Simulation summary

We ran LAK on ordered TiIn0.5Al0.5 (space group P4/mmm, tetragonal) and found that its atomic volume is 18.2 Å3/atom.
We ran r2SCAN on ScAgTe2 (space group P-42_1m, tetragonal) and found that its density is 6.284 g cm⁻³, its average nearest-neighbor distance is 2.847 Å, its cell parameter a is 6.931 Å, its c-axis lattice parameter is 4.489 Å and its ⟨d⟩ from the Te site to its 5 NNs is 2.913 Å.
When ordered InSe0.75S0.25 (space group R3m, rhombohedral) is calculated with RS-DDH, the calculated minimum direct band gap is 1.298 eV.
We ran r²SCAN+rVV10 on HgMn4S2Te3 (space group R3m, rhombohedral) (remark: not the ground state; doubtful: it includes the strain energy of another functional's geometry) and found that its enthalpy of formation is -0.61 eV/atom.
We ran optB88-vdW on Mg2Ge3 (space group Pnnm) and found that its atomic volume is 21.2 Å3/atom.
We ran HSE06 on MoNiSi2 (space group P4/nmm, tetragonal) and found that its enthalpy of formation is -0.54 eV/atom.
When SnGeIn2S5 (space group R3m) is calculated with r²SCAN+rVV10, the enthalpy of formation is -0.60 eV/atom.
We ran PBEsol on KCdIrH6 (space group F-43m, cubic) and found that its atomic volume is 10.4 Å3/atom.
We ran r2SCAN on Mg2SnSiN4 (space group I-4, tetragonal) and found that its calculated VBM–CBM gap is 2.64 eV.
When 2H-WTe2 (space group P63/mmc) (-1.6% uniaxial strain along [0001]) is calculated with r²SCAN+rVV10, the average lateral strain is 0.124 %.
Experiment gives SrAg5 (hexagonal, P6/mmm) at ambient pressure a density of 8.16 g/cm³. We ran r2SCAN on SrAg5 (space group F-43m, cubic) (at p = 0.5 GPa) and found that its cell parameter a is 7.922 Å, its density is 8.376 g cm⁻³, its average nearest-neighbor distance is 2.951 Å, its shortest Sr nearest-neighbour distance is 3.286 Å, its maximum first-shell bond length around strontium is 3.430 Å and its (V − V_0)/V_0 is -0.702 %.
When Sc3Ni2Zn (space group P4/mmm, tetragonal) (using the Sc3Pd2Zn cell parameters) is calculated with PBEsol, the electronic density of states near the Fermi level (within about 0.2 eV) is 0.714 states/eV per atom.
When Ga3B2P5 (space group Imm2, orthorhombic) is calculated with PBEsol, the enthalpy of formation is -0.26 eV/atom.
When Au4Mg3In5 (space group P-43m, cubic) is calculated with PET-OMat-S (machine-learned potential), the Voigt–Reuss–Hill shear modulus is 5.41 GPa, the Young's modulus (Voigt–Reuss–Hill average) is 15.76 GPa, the elastic constant C11 is 69.61 GPa, the elastic constant C12 is 58.68 GPa, the elastic constant C44 is 5.37 GPa and the Hill-averaged Poisson ratio is 0.458.
When TaNbCuAl3 (space group R3m, rhombohedral) (+1% [1-100] uniaxial strain) is calculated with r2SCAN, the cell parameter a is 5.151 Å, the c-axis lattice parameter is 11.87 Å, the density is 7.687 g cm⁻³, the average nearest-neighbor distance is 2.607 Å, the shortest Ta nearest-neighbour distance is 2.881 Å and the maximum first-shell bond length around tantalum is 3.174 Å.
When Al2TaC3 (space group P-3m1) (on the lattice of Zr2TaC3) is calculated with LDA, the electronic density of states near the Fermi level (within about 0.2 eV) is 0.308 states/eV per atom.
As measured, unstrained TiO2 (phase not stated) has a band gap of 3.0 eV (298 K). When baddeleyite titanium(IV) oxide ((001)-plane biaxial strain: +3%) is calculated with HSE06 (remark: doubtful: it relaxed to a cell whose proportions differ from the given one's by over 8%), the calculated VBM–CBM gap is 4.20 eV.
We ran rVV10 on SbScS2Te (space group Cm, monoclinic) and found that its enthalpy of formation is -1.04 eV/atom.
When BaZnO2 (space group Cmcm) (-1% biaxial strain in the (010) plane) is calculated with r2SCAN (remark: without LO-TO splitting), the highest phonon wavenumber at q = 0 (without LO–TO splitting) is 654 1/cm.
We ran LDA on Cs2Rb3LiF6 (space group C2, monoclinic) and found that its enthalpy of formation is -3.03 eV/atom.
When ZnCuSb2 (space group Amm2, orthorhombic) is calculated with PBEsol, the atomic volume is 21.3 Å3/atom.
We ran LDA on alpha-stannous sulfide (-0.75% [010] uniaxial strain) (remark: doubtful: it relaxed to a cell whose proportions differ from the given one's by over 8%) and found that its strain-induced change in total energy is 0.313 meV per atom and its uniaxial stress (+ tensile, − compressive) is -0.536 GPa.
When RuAg (space group Pmma) is calculated with MACE-MPA-0 (machine-learned potential), the atomic volume is 15.8 Å3/atom.
We ran rVV10 on Ti3Te2 (space group I4/mmm, tetragonal) and found that its electronic density of states near the Fermi level (within about 0.4 eV) is 0.931 states/eV per atom and its highest phonon frequency at q = 0 for the cell used in the calculation is 275.7 1/cm.